formula	symmetry	theory	V/N [Å³/atom]
GeK12S12Zn5	No. 1	HSE06 hybrid DFT	27.2